Calculated properties

[transition-state theory on r²SCAN+rVV10] (1̄11) facet of monoclinic HfO₂ bearing 2.3 terminal and 2.3 bridging hydroxyl (OH) groups per square nanometer, HfCl4 adsorbed on a full inhibitor layer of (dimethylamino)trimethylsilane (bound by SiMe3(NMe2) + H* → SiC3H9* + C2H7N; 3.1 per nm²), less one molecule per cell,, 10 Pa gas pressure, 1.31 nm² cell (remark: not checked against measurements; the reference layer relaxed to a lower form; with estimated vibrations): log10 of the equilibrium fractional coverage by the intact molecule, ignoring reactions (250 °C) = 0.0
[transition-state theory on optB88-vdW//r²SCAN+rVV10] clean (111) surface of copper, (cyclopentadienyl)tris(dimethylamido)hafnium adsorbed on a full inhibitor layer of (dimethylamino)dimethyl(octyl)silane (bound by SiMe2(nOct)(NMe2) → SiC12H28N* + ½ H2; 1.3 per nm²), 10 Pa gas pressure, 1.48 nm² cell (remark: not checked against measurements; with estimated vibrations): log10 of the equilibrium fractional coverage by the intact molecule, ignoring reactions (250 °C) = -6.5
[transition-state theory on rev-vdW-DF2//r²SCAN+rVV10] pristine TiN(100), H2O adsorbed on a full inhibitor layer of butylphosphonic acid (bound by BuPO3H2 → PC4H10O3* + ½ H2; 5.6 per nm²), 10 Pa gas pressure, 1.78 nm² cell (remark: r2SCAN+rVV10 missed its lab check on layers' densities and losses; its electronic state is in doubt): log10 of the equilibrium fractional coverage by the intact molecule, ignoring reactions (250 °C) = -8.4
[transition-state theory on rev-vdW-DF2//r²SCAN+rVV10] (110) face of tungsten with a half monolayer of atomic oxygen adsorbed in threefold hollow positions (2×1 periodicity), tricarbonyl(trimethylenemethane)ruthenium adsorbed on a full inhibitor layer of (dimethylamino)trimethylsilane (bound by SiMe3(NMe2) → SiC3H9* + C2H6N*; 1.2 per nm²), 10 Pa gas pressure, 1.70 nm² cell (remark: not checked against measurements; the inhibitors move aside, over an unknown barrier; with estimated vibrations): log10 of the equilibrium fractional coverage by the intact molecule, ignoring reactions (250 °C) = -11.3
[transition-state theory on optB88-vdW//r²SCAN+rVV10] amorphous SiO2 with 4.1 OH per nm², carrying the product of O-H* + Ru(acac)2(CO)2 → O-Ru(acac)(CO)2* + Hacac, H2 adsorbed, 10 Pa gas pressure, 1.45 nm² cell (remark: not checked against measurements; one patch of a glass that a learned potential made; the precursor's own reaction is doubtful; the slab has a lower form): log10 of the equilibrium fractional coverage by the intact molecule, ignoring reactions (250 °C) = -5.1